[r2SCAN] Mn3NiAl4 (P4/mmm, tetragonal): Bader volume averaged over Mn sites = 15.7 Å3, Bader volume averaged over Ni sites = 18.3 Å3, Bader volume averaged over Al sites = 10.2 Å3
[r2SCAN] AgMgPdF6 (C2/c): Bader volume averaged over Ag sites = 19.2 Å3, Bader volume averaged over Mg sites = 4.5 Å3, Bader volume averaged over Pd sites = 12.9 Å3, Bader volume averaged over F sites = 14.6 Å3
[r2SCAN] La2Mg4NiAu (Amm2): Bader volume averaged over La sites = 27.2 Å3, Bader volume averaged over Mg sites = 13.0 Å3, Bader volume averaged over Ni sites = 39.4 Å3, Bader volume averaged over Au sites = 43.1 Å3
[r2SCAN] Ta4W3 (Cm, monoclinic): Bader volume averaged over Ta sites = 15.9 Å3, Bader volume averaged over W sites = 18.4 Å3
[r²SCAN+U] Ba3FeO5 (Pnma, orthorhombic): Bader volume averaged over Ba sites = 23.7 Å3, Bader volume averaged over Fe sites = 8.4 Å3, Bader volume averaged over O sites = 15.7 Å3
[r2SCAN] Sr2ScPt4Si3 (P-4m2, tetragonal): Bader volume averaged over Sr sites = 17.1 Å3, Bader volume averaged over Sc sites = 11.1 Å3, Bader volume averaged over Pt sites = 25.6 Å3, Bader volume averaged over Si sites = 14.9 Å3
[r2SCAN] Ti2Nb2Rh (I4/mmm, tetragonal): Bader volume averaged over Ti sites = 11.0 Å3, Bader volume averaged over Nb sites = 18.9 Å3, Bader volume averaged over Rh sites = 21.8 Å3
[r2SCAN] Gd2Zn17 (R-3m, rhombohedral): Bader volume averaged over Gd sites = 18.4 Å3, Bader volume averaged over Zn sites = 15.2 Å3